Al(CH3CH(CH2)CH3)2F on the Al termination of Ni2Al3(10-11) / rev-vdW-DF2 / shortest bond from adsorbate Al to surface Al: 2.65 Å / shortest bond from adsorbate F to surface Al: 1.84 Å / Al-C bond length within the adsorbate: 2.00 Å / C-C bond length within the adsorbate: 1.53 Å / Al-F bond length within the adsorbate: 1.90 Å